Within PBE0-D3(BJ)//ωB97X-D3(BJ), the gas-phase abstraction SiH3N(CH3)2 + Br → SiH2N(CH3)2 + HBr is found to have an enthalpy change from reactants to products at 298 K of -5.4 kJ mol⁻¹.

Within r2SCAN ΔSCF on r2SCAN+rVV10 geometries, a C atom (in C2H2; bonded to H and C, and to Ge of the surface) of reacted C2H2 (inserted into a surface Ge-Si bond) on Si0.5Ge0.5(100)-(2×1):H with one H per dimer atom (surface coverage 0.82 nm⁻²) (remark: not checked against measurements; one random arrangement of the alloy; other products may be lower) is found to have an initial-state term of the C 1s core-level binding-energy shift relative to C with H and C neighbours in gaseous C2H2 of 0.60 eV.

A Zn atom (neighbours O at 1.85, 1.88 and 1.89 Å; nearest metal Zn at 2.88 Å; 2.35 Å from the defect) at an O vacancy (charge +2; the missing O was bonded to 1 In and 2 Zn; nearest metals In at 2.1 Å, Zn at 2.3 Å, Zn at 2.4 Å, Zn at 3.1 Å and Zn at 3.1 Å) in amorphous oxide of In and Zn in the atomic ratio 1:5 was studied in HSE06 on r2SCAN geometries (remark: such values missed their lab check; a learned potential made the glass), where its C_Q (e²qQ/h) of ⁶⁷Zn equals 59.4 MHz and its quadrupolar asymmetry parameter η_Q equals 0.21.

Within ωB97X-D3(BJ), gaseous Ru(CO)3(NCMe)⁻ (doublet, rearranged, anion of: (acetonitrile)tricarbonylruthenium) is found to have a Hirshfeld atomic charge of Ru of 0.13 e and a Hirshfeld spin population on the Ru atom of 0.27.

Within ωB97M-V/C-PCM//B3LYP-D4 with no outer waters, the aqueous equilibrium [WO2(C2HO4)(C2O4)(H2O)]⁻ + C2H2O4 ⇌ [WO(C2HO4)(C2O4)2(H2O)]⁻ + H2O (ligand, in any protonation state: oxalate) (remark: not checked against measurements, and ωB97M-V/SMD's mean absolute error on binding constants is 9.3 log units) is found to have a log K at 25 °C of -3.2.

Within HSE06 hybrid DFT, interstitial Pt in wurtzite GaN (P63mc) (charge +3, spin 1/2, about C1 symmetry, nucleus: Ga with 4 N at 1.93 to 1.98 Å, 4.32 Å from the atom with the most spin) (remark: this charge is never the stable one) is found to have a ⁶⁹Ga quadrupolar coupling constant C_Q of 22.4 MHz, an electric field gradient asymmetry parameter of 0.03, a Voronoi spin population of the atom of 0.026 electrons, a local s-channel spin population (PAW-sphere projection) of 0.005 electrons, a spin-up minus spin-down p occupation in the atom's PAW sphere of 0.022 electrons and an integrated d spin density inside the atomic PAW sphere of 0.004 electrons.

Within r2SCAN+rVV10, a C atom (in C2H5Zn; bonded to 2 H, C and Zn) of the adsorbed product of the step ZnEt2 → ZnEt* + Et* on clean (110)-oriented InAs surface (surface coverage 0.64 nm⁻²) (remark: the product may have lower forms) is found to have a minimum C–H bond length of 1.09 Å, a largest bond length d(C–H) of 1.10 Å, a bonded C–C distance of 1.53 Å, an internuclear distance of the carbon-zinc bond of 1.94 Å and a vertical position with respect to the top non-H surface atom prior to adsorption of 1.9 Å.

Sc solute in hafnium monocarbide (HfC) (Fm-3m, cubic) (Δμ_i ≤ 0 and vacancy E_f ≥ 0 as the only bounds on the rich limits, no limits from other compounds) was studied in r2SCAN meta-GGA (remark: this method missed its lab check; this route is in doubt), where its equilibrium E_a for Hf-vacancy-assisted diffusion from the ground-state site, Hf-rich equals 13.31 eV and its equilibrium activation energy Q for diffusion via Hf vacancies in the C-rich limit, measured from its lowest-energy site equals 11.87 eV.